Task: estimate the PBEsol on r2SCAN+rVV10 geometries result for an unsupported 6-cation-layer Hf$_{0.5}$Zr$_{0.5}$O$_{2}$ (100) slab cleaved from the antipolar Pbca phase (indexed using lattice parameters 10.0, 5.2 and 5.1 Å, Hf planes alternating with Zr planes, 1 exchange(s) of type O → 2 F per 27 Å² on each of the two surfaces) (remark: not checked against measurements).
Answer: surface energy γ (mean of both faces, relative to the crystal and free HF and H2O at 0 K) 0.40 J/m2, energy with respect to the bulk monoclinic (P21/c) phase and isolated HF and H$_{2}$O molecules at 0 K 150.0 meV per cation, relative energy of the parent bulk polymorph, referenced to bulk monoclinic P21/c 40.9 meV per cation, total-energy change per oxygen atom of the bare film replaced by 2 F, with uptake of HF and release of H$_{2}$O (exothermic if negative) -2.374 eV and unsigned vacuum potential jump ΔV$_{vac}$ between opposite faces 0.00 eV

Q: What does r2SCAN on r2SCAN+rVV10 geometries give for a freestanding ZrO$_{2}$ membrane with (101) faces and 8 cation layers, derived from the tetragonal P42/nmc polymorph (indices referred to a 3.6 × 3.6 × 5.2 Å cell, in-plane lattice parameters optimized, as-cut areas used, clean surfaces) (remark: not checked against measurements)?
A: The surface energy γ (mean of both faces) is 1.18 J/m2, the energy difference E − E$_{m}$ (m: bulk monoclinic P21/c phase) is 288.1 meV per cation, the relative energy of the parent bulk polymorph, referenced to bulk monoclinic P21/c is 79.8 meV per cation and the unsigned vacuum potential jump ΔV$_{vac}$ between opposite faces is 0.01 eV.

Q: What does PBEsol on r2SCAN+rVV10 geometries give for a free-standing HfO$_{2}$ slab (parent phase: monoclinic P21/c, orientation: (011), cation layers: 8) (NH$_{3}$ uptake: 1 per 37 Å² per face) (remark: not checked against measurements)?
A: The surface energy γ (mean of both faces, relative to the crystal and free NH3 at 0 K) is 0.90 J/m2, the energy with respect to the bulk monoclinic (P21/c) phase and isolated NH$_{3}$ at 0 K is 260.5 meV per cation and the total-energy change on adsorption per NH$_{3}$ added to the pristine slab (negative if stabilizing) is -1.718 eV.